First-principles data

1. Mg6In5Ge [P2/m]: r2SCAN Mg–Ge nearest-neighbor distance 3.04 Å, Mg–In nearest-neighbor distance 3.07 Å
2. C$_{5}$H$_{9}$N$_{2}$NaO$_{6}$ [P-1, no. 2]: r²SCAN+rVV10 Na–O nearest-neighbor distance 2.29 Å
3. Cu$_{3}$Ag [C2/m, no. 12]: r2SCAN minimum Cu–Cu interatomic distance 2.47 Å, Cu–Ag nearest-neighbor distance 2.68 Å
4. K2CdTe2 [Ibam]: r²SCAN+rVV10 Cd–Te nearest-neighbor distance 2.86 Å, K–Te nearest-neighbor distance 3.49 Å
5. MgZnSi$_{2}$O$_{6}$ [Pbca, no. 61]: r2SCAN Si–O nearest-neighbor distance 1.61 Å, Zn–O nearest-neighbor distance 1.93 Å, Mg–O nearest-neighbor distance 2.03 Å
6. LaAc3Cr4O12 [Pm]: r²SCAN+U Cr–O nearest-neighbor distance 1.96 Å, La–O nearest-neighbor distance 2.47 Å, Ac–O nearest-neighbor distance 2.56 Å
7. RbBe$_{2}$MoF$_{8}$ [R-3, no. 148]: r²SCAN+U Be–F nearest-neighbor distance 1.48 Å, Mo–F nearest-neighbor distance 2.07 Å, Rb–F nearest-neighbor distance 2.92 Å
8. La$_{2}$In$_{3}$Sn [Pmm2, no. 25]: r2SCAN minimum In–In interatomic distance 2.72 Å, In–Sn nearest-neighbor distance 2.77 Å, La–In nearest-neighbor distance 3.52 Å, La–Sn nearest-neighbor distance 3.53 Å
9. AuNi2CoN [P4/mmm]: r2SCAN Co–N nearest-neighbor distance 1.88 Å, Ni–N nearest-neighbor distance 1.93 Å, Ni–Au nearest-neighbor distance 2.69 Å
10. La$_{2}$Zn$_{5}$Pb [Cmcm, no. 63]: r2SCAN minimum Zn–Zn interatomic distance 2.55 Å, Zn–Pb nearest-neighbor distance 2.74 Å, La–Zn nearest-neighbor distance 3.15 Å
11. CuV$_{2}$(P$_{2}$O$_{7}$)$_{2}$ [P2$_{1}$/c, no. 14]: r²SCAN+U P–O nearest-neighbor distance 1.48 Å, Cu–O nearest-neighbor distance 1.93 Å, V–O nearest-neighbor distance 1.94 Å
12. LiTlMoBr$_{6}$ [P-3, no. 147]: r²SCAN+U+rVV10 Li–Br nearest-neighbor distance 2.55 Å, Mo–Br nearest-neighbor distance 2.57 Å, Tl–Br nearest-neighbor distance 2.81 Å
13. Ce7IrBr12 [R-3]: r²SCAN+U Ce–Ir nearest-neighbor distance 2.82 Å, Ce–Br nearest-neighbor distance 3.01 Å
14. AgGe$_{4}$Te$_{5}$ [I4/mmm, no. 139]: r²SCAN+rVV10 Ge–Te nearest-neighbor distance 2.89 Å, Ag–Te nearest-neighbor distance 2.94 Å
15. WMo$_{5}$ [Cmmm, no. 65]: r2SCAN minimum Mo–Mo interatomic distance 2.73 Å, W–Mo nearest-neighbor distance 2.73 Å
16. Sr5Bi2O2 [P4/mmm]: r²SCAN+rVV10 Sr–O nearest-neighbor distance 2.41 Å, Sr–Bi nearest-neighbor distance 3.36 Å